Calculated properties

Compound & Space group & Method & Remark & Ratio of bulk to shear moduli (K/G) & Longitudinal acoustic velocity [km s⁻¹] & Transverse speed of sound [km s⁻¹] & Average sound speed v$_{avg}$ [km s⁻¹] & Debye temperature [K] & Minimum lattice thermal conductivity κ$_{min}$ [W/(m K)] \\
\hline
Mg$_{4}$Zn & I4/m, tetragonal & r²SCAN & metallic, and in good metals electrons carry most of the heat & 3.64 & 4.74 & 2.13 & 2.40 & 261 & 0.67 \\
KSeH & R3m & r2SCAN+rVV10 & - & 2.36 & 3.04 & 1.58 & 1.77 & 181 & 0.41 \\
Rb2US3 & C2/m & r2SCAN+rVV10 & - & 1.86 & 3.71 & 2.07 & 2.31 & 222 & 0.46 \\
Sr$_{6}$IrCu & C2/m, monoclinic & r2SCAN+rVV10 & metallic, and in good metals electrons carry most of the heat & 1.70 & 2.79 & 1.60 & 1.78 & 152 & 0.27 \\
Y$_{2}$Co$_{2}$SnGeC & Cm, monoclinic & r²SCAN & metallic, and in good metals electrons carry most of the heat & 1.87 & 5.15 & 2.88 & 3.20 & 368 & 0.91 \\
Ca3Al2Sb4 & Pnnm & r2SCAN+rVV10 & - & 1.60 & 4.36 & 2.55 & 2.82 & 274 & 0.56 \\
WS$_{8}$Cl$_{6}$ & P$\bar{1}$, triclinic & r2SCAN+rVV10 & - & 1.54 & 2.78 & 1.64 & 1.81 & 184 & 0.39 \\
SrCuMn$_{2}$Se$_{4}$ & Cmcm, orthorhombic & r²SCAN & metallic, and in good metals electrons carry most of the heat & 4.07 & 3.79 & 1.63 & 1.84 & 196 & 0.50 \\
Hf3Zr3AlSb2 & P-62m & r²SCAN & metallic, and in good metals electrons carry most of the heat & 2.01 & 4.62 & 2.53 & 2.82 & 300 & 0.69 \\
Bi$_{3}$MgZn$_{2}$O$_{8}$ & P$\bar{1}$, triclinic & r²SCAN & metallic, and in good metals electrons carry most of the heat & 2.11 & 4.11 & 2.22 & 2.48 & 302 & 0.80 \\
CdIn$_{2}$Cl$_{4}$ & Pbam, orthorhombic & r2SCAN+rVV10 & - & 1.85 & 2.81 & 1.58 & 1.76 & 173 & 0.36 \\
Ni$_{2}$PdSe$_{4}$ & Fd$\bar{3}$m, cubic & r²SCAN & metallic, and in good metals electrons carry most of the heat & 4.16 & 4.38 & 1.87 & 2.11 & 237 & 0.64 \\
ZrFeIn$_{5}$ & P4/mmm, tetragonal & r²SCAN & metallic, and in good metals electrons carry most of the heat & 2.16 & 4.02 & 2.15 & 2.40 & 257 & 0.60 \\
Au$_{4}$InSb$_{3}$ & Cmmm, orthorhombic & r²SCAN & metallic, and in good metals electrons carry most of the heat & 4.42 & 3.16 & 1.32 & 1.49 & 156 & 0.40 \\
Cu$_{3}$InO$_{6}$ & Cmmm, orthorhombic & r²SCAN & - & 2.51 & 6.74 & 3.44 & 3.85 & 526 & 1.6 \\
Au3Bi5Sb & P31m & r2SCAN+rVV10 & metallic, and in good metals electrons carry most of the heat & 3.73 & 2.53 & 1.13 & 1.27 & 125 & 0.29 \\
Ba$_{2}$VO$_{4}$ & I4/mmm, tetragonal & r2SCAN+U & - & 1.99 & 5.26 & 2.89 & 3.22 & 387 & 1.0 \\
Ni$_{3}$MnSe$_{4}$ & P$\bar{4}$3m, cubic & r²SCAN & metallic, and in good metals electrons carry most of the heat & 1.94 & 3.39 & 1.88 & 2.09 & 232 & 0.55 \\
Mo$_{2}$CoRh$_{5}$ & Amm2, orthorhombic & r²SCAN & metallic, and in good metals electrons carry most of the heat & 2.08 & 6.28 & 3.40 & 3.79 & 472 & 1.3 \\
Hf2Rh6B & Fm-3m & r²SCAN & metallic, and in good metals electrons carry most of the heat & 2.10 & 5.59 & 3.02 & 3.37 & 415 & 1.1 \\
PdPtSe$_{4}$ & C2/m, monoclinic & r2SCAN+rVV10 & metallic, and in good metals electrons carry most of the heat & 1.82 & 3.43 & 1.93 & 2.15 & 234 & 0.54 \\
Y$_{5}$CuZn$_{4}$ & P4/mmm, tetragonal & r²SCAN & metallic, and in good metals electrons carry most of the heat & 1.83 & 4.49 & 2.52 & 2.81 & 297 & 0.67 \\
BaIr$_{2}$PdGa$_{4}$ & R$\bar{3}$m, rhombohedral & r²SCAN & metallic, and in good metals electrons carry most of the heat & 2.00 & 3.99 & 2.18 & 2.43 & 271 & 0.65 \\
CoTi$_{4}$(PO$_{4}$)$_{6}$ & R$\bar{3}$, rhombohedral & r2SCAN+U & - & 2.05 & 7.94 & 4.32 & 4.82 & 618 & 1.7 \\
C$_{12}$H$_{32}$Cl$_{2}$CuN$_{4}$O$_{8}$ & P$\bar{1}$, triclinic & r2SCAN+rVV10 & - & 2.97 & 3.38 & 1.63 & 1.83 & 268 & 0.89 \\
Pb$_{6}$MoO$_{6}$(BO$_{3}$)$_{2}$ & Cmcm, orthorhombic & r2SCAN+rVV10 & - & 2.88 & 2.92 & 1.42 & 1.60 & 189 & 0.50 \\
Sr$_{4}$CaAu$_{2}$O$_{8}$ & I4/mmm, tetragonal & r²SCAN & - & 3.44 & 4.55 & 2.08 & 2.35 & 285 & 0.81 \\
CaMn$_{8}$S$_{16}$ & P$\bar{3}$m1, trigonal & r2SCAN+rVV10 & metallic, and in good metals electrons carry most of the heat & 1.62 & 4.92 & 2.86 & 3.18 & 353 & 0.82 \\
ZrMnCo2Ir2Al2 & P-4m2 & r²SCAN & metallic, and in good metals electrons carry most of the heat & 2.04 & 5.54 & 3.02 & 3.36 & 417 & 1.1 \\
HfGa & I4$_{1}$/amd, tetragonal & r²SCAN & metallic, and in good metals electrons carry most of the heat & 1.53 & 4.73 & 2.79 & 3.09 & 349 & 0.82 \\
Zr$_{2}$Co$_{3}$Si & P6$_{3}$/mmc, hexagonal & r²SCAN & metallic, and in good metals electrons carry most of the heat & 2.12 & 6.36 & 3.42 & 3.82 & 476 & 1.3 \\
Zr$_{4}$GaC$_{2}$Sb & P$\bar{6}$m2, hexagonal & r²SCAN & metallic, and in good metals electrons carry most of the heat & 1.76 & 5.91 & 3.36 & 3.73 & 428 & 1.0 \\